First-principles data

InCu$_{2}$O$_{4}$ (I4$_{1}$/a, #88) | SevenNet-0 (machine-learned potential) | bulk modulus B: 139 GPa
TlGa₃Al₂N₆ (P3m1) | SevenNet-0 (machine-learned potential) | bulk modulus B: 160 GPa
SnAg$_{5}$Sb (P4/mmm, #123) | HSE06 hybrid DFT | bulk modulus B: 70 GPa
Ga$_{5}$Hf$_{3}$ (Pmmm, #47) | PET-MAD-S 1.6 (machine-learned potential) | bulk modulus B: 95 GPa
ZnPtAgMg (F-43m, #216) | DFT (PBEsol) | bulk modulus B: 125 GPa
GaInSc$_{6}$N$_{8}$ (R3m, #160) | DFT (PBEsol) | bulk modulus B: 210 GPa
Rh$_{4}$TiIn$_{3}$ (P4/mmm, #123) | DFT (PBEsol) | bulk modulus B: 185 GPa
Ni$_{2}$Nb$_{3}$ (I4/mmm, #139) | MACE-MPA-0 (machine-learned potential) | bulk modulus B: 173 GPa
SnCd$_{5}$S$_{5}$Te (P3m1, #156) | DFT (PBEsol) | bulk modulus B: 71 GPa
Al$_{2}$CaTe$_{2}$Se$_{2}$ (Pnc2, #30) | DFT (PBEsol) | bulk modulus B: 32 GPa
Al2SnS (I-42d) | DFT (PBEsol) | bulk modulus B: 56 GPa
YNa$_{3}$P$_{2}$O$_{8}$ (C2/m, #12) | SevenNet-0+D3(BJ) (machine-learned potential) | bulk modulus B: 65 GPa
TiCaLi$_{2}$O$_{4}$ (I-42m, #121) | PBEsol+D3(BJ) | bulk modulus B: 94 GPa
PbNi$_{3}$ (P6$_{3}$/mmc, #194) | EAM (force field) (remark: doubtful: it relaxed to a cell whose proportions differ from the given one's by over 8%) | bulk modulus B: 95 GPa
CrB-type NiHf | DFT (PBEsol) | bulk modulus B: 165 GPa
PdCoSi (F-43m, #216) | PET-OMat-S (machine-learned potential) | bulk modulus B: 168 GPa